At the DFT-HSE06 level, Sn$_\text{Ga}$-V$_\text{Ga}$ in cubic GaAs (charge -1, spin 1/2, about C1 symmetry, nucleus: As with 4 Ga at 2.45 to 2.48 Å, 4.09 Å from the atom with the most spin) (remark: probably depends on the cell's size; sensitive to the k-mesh; the isotropic part lacks core polarization; in a test radical the isotropic part was over 25% off the all-electron value) shows an isotropic ⁷⁵As hyperfine coupling a of 17.8 MHz and an axial ⁷⁵As hyperfine coupling b (A∥ = a + 2b) of 18.3 MHz.
At the r2SCAN on HSE06 geometries level, Mg on Si's site next to P on Si's site in β-Si3N4 (P63/m) (charge +1, spin 1, about C1 symmetry, nucleus: Si with 4 N at 1.71 to 1.74 Å, 4.57 Å from the atom with the most spin) (remark: the isotropic part lacks core polarization) shows an isotropic ²⁹Si hyperfine coupling a of 9.77 MHz and an axial ²⁹Si hyperfine coupling b (A∥ = a + 2b) of 0.15 MHz.
According to r2SCAN + a Boltzmann size-effect model, LiIr$_{3}$ (Imm2) (monocrystalline with (011) top facet, current flow in the plane of that facet and normal to [100], zero surface specularity) (remark: not checked against measurements; its bulk resistivity comes from a calculation that missed its lab check) has a thin-film resistivity at 295 K (5 nm thick) of 33.0 μΩ cm, a thin-film resistivity at 295 K (10 nm thick) of 27.0 μΩ cm and a thin-film resistivity at 295 K (20 nm thick) of 24.1 μΩ cm.
At the PBEsol + non-self-consistent spin-orbit coupling on rescaled r2SCAN geometries level, a free-standing 2.97 nm thick (111) film of TaC (Fm-3m) (23 atomic layers, both faces Ta-terminated, 300 K, current along [10-1]) (remark: not checked against measurements) shows a ballistic conductance per width of 22.3 G₀/nm, a ballistic conductance per cross-sectional area of 0.585 ×10¹⁵ S/m², a ratio to the bulk's ballistic conductance per area of 0.541 and a ratio to the bulk's conductivity (at the same constant relaxation time) of 0.321.
At the RPBE//rev-vdW-DF2 level, SiH$_{3}$CH$_{3}$* → SiH$_{2}$CH$_{3}$* + H* on Si-terminated C54-TiSi$_{2}$(111) with preadsorbed N(CH$_{3}$)$_{2}$ at 3.7 nm⁻² (cell cross-section 1.36 nm^2) (remark: the barrier may be too high, as the path starts above the reactants' lowest state; the layer rearranges into a higher form than its reference, and a lower one may exist; it binds differently on the clean surface; the clean surface's value is doubtful) shows an energy of the transition state less that on the clean surface, both relative to the gas of 1.08 eV.
According to r2SCAN+rVV10, the reaction Si2H5* → SiH2* + SiH3* (decomposition of an adsorbed fragment; the group's SiH3 moves to a surface Si atom that is two bonds from its site, and its Si atom bonds to a surface Ge atom that is two bonds from its site) at the two atoms of one dimer (Si-Si2H5 and Si-H) on otherwise clean Si0.5Ge0.5(001)-2×1, strained to the lattice of Si (−2.0%) (2.36 nm² cell) (remark: one random arrangement of the alloy; other bonds change too; the product isn't quite the equation's; the reference surface isn't in its lowest form) has a zero-point correction to the reaction energy of -0.05 eV.
At the BEEF-vdW on rev-vdW-DF2 geometries level, an ordered monolayer of the sulfonic acid C12H26O3S (R-SO3H → RSO3* + ½ H2, R = dodecyl) on bare Au(111) (3.92 molecules per nm², 2 per cell) (remark: not checked against measurements; without the herringbone reconstruction) shows a reaction energy per molecule (from the uncoated surface and the gas, negative if favourable) of -0.46 eV and a work function of the uncoated surface of 5.39 eV.
According to B2GP-PLYP-D3(BJ)//ωB97X-D3(BJ), the gas-phase dissociative electron attachment e⁻ + TeCl(NHtBu) → TeCl + NHtBu⁻ (remark: not checked against measurements) has a thermochemical threshold energy at 0 K of 1.56 eV.
According to DD-PBE0 on HSE06 geometries, Ge$_\text{Al}$-Mg$_\text{Al}$ in wurtzite AlN (charge +1, spin 1/2, about Cs symmetry, nucleus: Al with 4 N at 1.87 to 1.91 Å, 1.91 Å from the atom with the most spin, mean of 2 alike) (remark: the isotropic part lacks core polarization) has an isotropic ²⁷Al hyperfine coupling a of -25.9 MHz and an axial ²⁷Al hyperfine coupling b (A∥ = a + 2b) of 1.01 MHz.
At the rev-vdW-DF2 level, an ordered monolayer of the phosphonic acid C11H26NO3P (R-PO(OH)2 → RPO3H* + ½ H2, R = 11-aminoundecyl) on pristine (100) facet of Cu (areal density 5.26 nm⁻², 2-molecule supercell) (remark: not checked against measurements; a proton has passed between the heads, so the equation gives their average form) shows a reaction energy per molecule (from the uncoated surface and the gas, negative if favourable) of -2.66 eV and a reaction energy per area (from the uncoated surface and the gas, negative if favourable) of -14.0 eV/nm².
According to RPBE//rev-vdW-DF2, the reaction Ni(dmap)2* + H* → Ni(dmap)* + Hdmap* on Ni/Si-terminated NiSi(010) (axes b < a < c) (Hdmap: 1-dimethylamino-2-propanol, dmap: 1-dimethylamino-2-propoxide) (remark: this method puts whole depositions too far uphill; may include a sideways shift of the top layer, which this method favours) has a reaction energy (each species adsorbed separately) of -0.86 eV.
At the DFT-HSE06 level, Sc on Cu's site in Cu2O (Pn-3m) (remark: spin-orbit coupling matters here, and is left out; a less sure level; less sure for a partly filled d or f shell) shows a transition level above valence band (+2/+1) of 1.19 eV, a transition level below conduction band (+2/+1) of 0.85 eV, a transition level above valence band (+1/0) of 1.52 eV and a transition level below conduction band (+1/0) of 0.51 eV.
According to DFT-r2SCAN, an O atom (bonded to 2 Ga and 2 Zn; 3.56 Å from the defect) at interstitial H (charge +1; as a hydroxyl; nearest metals Ga at 2.4 Å, Zn at 2.6 Å, Ga at 2.6 Å, Zn at 3.1 Å and Ga at 3.1 Å) in Ga-Zn-O in the amorphous phase (Ga:Zn at. ratio 5:1) (remark: such values missed their lab check; a learned potential made the glass; includes a lasting rearrangement of the glass; the sign means little, as η is near 1) has a quadrupole coupling C_Q of ¹⁷O of 3.23 MHz and a field-gradient asymmetry η of 0.91.
At the optB88-vdW//rev-vdW-DF2 level, the reaction Ru(chd)(CO)* → Ru(chd)* + CO* on Ru/Si-terminated CsCl-type RuSi(110) precovered with 14.4 Si per nm² (0.97 nm² cell, chd: 1,3-cyclohexadiene) (remark: the same calculation in rev-vdW-DF2 missed its lab check on clean surfaces' barriers; the saddle has no imaginary mode on a rigid slab) shows an energy of the transition state less that on the clean surface, both relative to the gas of 0.51 eV.
According to r2SCAN+rVV10, the etch step (*Si)3CH + HF(g) → (*Si)3CF + H2(g) (HF replacing H) on hydrogen-terminated 4H-SiC(000-1) with one C-H bond per top-layer C atom (supercell cross-section 0.98 nm²) (remark: this method missed its lab check on barriers; on the hexagonally stacked one of this polytype's two terraces) has an activation barrier (from the adsorbed state) of 3.98 eV, a transition-state energy (relative to the separated reactants) of 3.77 eV and a reverse barrier (from the adsorbed products) of 2.45 eV.
According to HSE06 ΔSCF on r2SCAN geometries, an O atom (neighbours In at 2.09 Å (which has 5 O), In at 2.17 Å (5 O), In at 2.19 Å (6 O), In at 2.35 Å (6 O)) in amorphous In-Zn oxide (In:Zn = 2:1) (defect-free, quenched sample 7) (remark: not checked against measurements; a learned potential made the glass) has a core-level O 1s binding-energy shift (relative to its element's mean in the defect-free film) of 0.46 eV.
At the ωB97M-V/SMD//B3LYP-D4 level, the first intermediate in the aqueous cleavage of the Si-O bond of SiF3-OPO(OH)2 (a cluster model of phosphosilicate glass) by acid hydrolysis with H3O⁺ (3 further explicit waters, etchant at 1 mol/L, associative path; at this point: adduct) shows a Si-O Wiberg bond order (bond to the leaving group) of 0.50.
At the rev-vdW-DF2 level, the band of the Si-Si stretch of SiH bonded to two Cl and Si (mixed with the motion of the slab's own bonds; symmetric Si-Cl stretch of Cl bonded to Si; one mode per cell) at the reacting site after the step SiHCl3(g) → SiHCl2* + Cl* (at the two atoms of one dimer (bare Si and bare Si)) on otherwise Cl-passivated Si(001)-(2×1) surface (supercell cross-section 2.4 nm²) (remark: the product may have lower forms) shows a mean length of the stretching bonds of 2.377 Å.
At the ωB97M-V/SMD//B3LYP-D4 with 12 explicit outer waters plus a DLPNO-CCSD(T) correction found without them level, aqueous ligand substitution ([Au(C$_{3}$H$_{4}$N$_{2}$)(OH)] + C$_{3}$H$_{3}$N$_{2}$⁻ = [Au(C$_{3}$H$_{3}$N$_{2}$)$_{2}$]⁻ + H$_{2}$O) (ligand, in any protonation state: imidazole) (remark: the same calculation in ωB97M-V/SMD missed its lab check; the method's mean absolute error on like measurements is 2.3 log units) shows a log10 of the binding constant at 25 °C of 10.6.
At the HSE06-D3(BJ)//r2SCAN+rVV10 level, the ligand transfer F* + SiHCl(CH3)2 → Cl* + SiHF(CH3)2, which hands Cl to a top Cd atom (originally bonded to 7 F) on CdF$_{2}$(111) (1.50 nm^2 surface supercell) (remark: not checked against measurements) shows an energy of the most strongly bound state found (relative to the separated reactants) of -1.74 eV and a reaction energy (from the most strongly bound state found to the separated products) of 0.53 eV.
According to DFT (LDA), Ce-substituted perovskite BaTiO$_{3}$ (1 Ce on Ti sites per 8 formula units) (fully relaxed, R3m, pseudocubic setting, a ≤ b ≤ c) (remark: not checked against measurements; the cell is polar, so this may be a frozen ferroelectric's response; includes local shifts around the defects) has an ionic polarization from formal charges of 24.1 μC/cm².
According to r2SCAN+rVV10, layered hexagonal Al$_{0.75}$Sc$_{0.25}$N with Zr donors on 6.25% of the cation sublattice and compensating metal-site vacancies on 2.08% of it, flat layers imposed (in-plane cell vectors of the wurtzite phase's (0001) plane scaled by -1% biaxial strain, one special quasi-random Al$_{32}$Sc$_{12}$Zr$_{3}$N$_{48}$ cell) (remark: not checked against measurements) has a lattice constant a of 3.243 Å and a lattice constant c of 4.561 Å.
According to r2SCAN+rVV10, a single Mn atom adsorbed on Ta(110) at a biaxial strain of −3% has a distance to the nearest Ta atom (at the easiest hop's saddle) of 2.66 Å, a height above the clean surface's outermost atom (at the easiest hop's saddle) of 2.17 Å, a Bader charge (at the easiest hop's saddle) of 0.12 e and a magnitude of its Hirshfeld spin moment (at the easiest hop's saddle) of 4.49 μB.
According to DFT-r2SCAN, Ge_In substitutional defect in the In core of a pure-edge Lomer dislocation in InP (F-43m) (Burgers vector 1/2⟨110⟩, line along ⟨110⟩, glide plane (001), core structure: 5/7 ring, one defect per 16.7 Å of line) (remark: the crystal between the cell's cores is strongly sheared) has a distance from Ge to its nearest atom (in the bulk, charge +1) of 2.38 Å and a Löwdin charge of Ge (in the bulk, charge +1) of 0.35 e.
At the DFT-r2SCAN level, an O atom (bonded to 2 In and 2 Ga; 3.54 Å from the defect) at an O vacancy holding one H (charge -1; as H on metal; the missing O was bonded to 1 In, 1 Ga and 2 Zn; nearest metals Zn at 1.8 Å, Zn at 1.9 Å, Ga at 2.1 Å, In at 2.4 Å and In at 3.4 Å) in amorphous In-Ga-Zn oxide (In:Ga:Zn = 2:3:1) (remark: not checked against measurements; a learned potential made the glass; metals trap two of the electrons, and in HSE06 such forms are almost never as stable as charge +1; without the cell's charged background, about 0.2 eV higher per unit of positive charge; with the core hole its sign may differ) shows an initial-state O 1s binding-energy shift (relative to its element's mean in the defect-free film) of -0.03 eV and an initial-state O 1s binding-energy shift (relative to the same atom without the defect) of -0.06 eV.
According to HSEsol, Mg$_\text{Al}$-Si$_\text{Al}$ in theta-Al$_{2}$O$_{3}$ (lowest formation energy configuration for each q) (remark: the pair may not be bound; not checked against measurements) has a transition level above valence band (0/-2) of 6.57 eV, a pressure coefficient of the transition level's height above the valence band (0/-2) of 21 meV/GPa and a pressure coefficient of the transition level's depth below the conduction band (0/-2) of 24 meV/GPa.
According to DFT-HSE06, C$_\text{O}$-La$_\text{Hf}$ in baddeleyite-type HfO$_{2}$ (charge -2, spin 1/2, on the O site with 4 Hf at a mean 2.20 Å, about C1 symmetry, nucleus: La with 6 O at 2.25 to 2.46 Å and 1 C at 2.37 Å, part of the defect, 2.37 Å from the atom with the most spin) (remark: the isotropic part lacks core polarization) has an isotropic ¹³⁹La hyperfine coupling a of 331 MHz and an axial ¹³⁹La hyperfine coupling b (A∥ = a + 2b) of 71.7 MHz.
According to DFT-r2SCAN, an In atom (neighbours O at 2.11, 2.14, 2.29, 2.31 and 2.35 Å; H at 1.80 Å; nearest metal Ga at 3.19 Å; 1.8 Å from the defect) at two interstitial H from a split H2 (charge 0; as one H on metal and a hydroxyl; the metals nearest to either H are In at 1.8 Å, Ga at 2.3 Å, In at 2.7 Å, In at 2.7 Å and In at 2.8 Å) in In-Ga-O in the amorphous phase (In:Ga at. ratio 1:1) (remark: such values missed their lab check, which had only other elements; a learned potential made the glass) has a quadrupole coupling C_Q of ¹¹⁵In of -290 MHz and a field-gradient asymmetry η of 0.61.
At the r2SCAN on HSE06 geometries level, Si$_\text{Zr}$-Ti$_\text{Zr}$ in baddeleyite (ZrO$_{2}$) (charge -1, spin 1/2, about C1 symmetry, nucleus: O with 1 Ti at 2.06 Å and 3 Zr at 2.18 to 2.31 Å, 2.06 Å from the atom with the most spin) shows a quadrupole coupling eQVzz/h of ¹⁷O of -0.91 MHz and a net spin on the atom (in its Voronoi cell) of 0.006 electrons.
At the r2SCAN+rVV10 level, an isolated Zn adatom at the A-type step (square microfacet) of Al(111) (remark: this method missed its lab check on metal adatoms) shows an adsorption energy at the step's foot, from the free atom (negative if bound) of -1.684 eV.
According to ωB97M-V/C-PCM//B3LYP-D4 with no outer waters, the reaction [Ni(C$_{2}$H$_{8}$N$_{2}$)$_{2}$(H$_{2}$O)$_{2}$]²⁺ + C$_{2}$H$_{8}$N$_{2}$ ⇌ [Ni(C$_{2}$H$_{8}$N$_{2}$)$_{3}$]²⁺ + 2 H$_{2}$O in aqueous solution (ligand, in any protonation state: ethylenediamine) (remark: the same calculation in ωB97M-V/SMD missed its lab check) has a log10 of the binding constant at 25 °C of 11.0.
According to r2SCAN + harmonic transition-state theory, Br migration by the interstitial mechanism in HfN (Fm-3m) (at rest Br takes a site of N and pushes that atom out, under 1 bar of Br2, as if the solution stayed dilute and no compound formed) (remark: not checked against measurements; the small cell strains the interstitial, raising its energy; the small cell strains the saddle, raising its energy) has a log10 of the permeability in atoms/(m s) (100 °C) of -156.0, a log10 of the permeability in atoms/(m s) (400 °C) of -78.9 and a log10 of the permeability in atoms/(m s) (800 °C) of -43.0.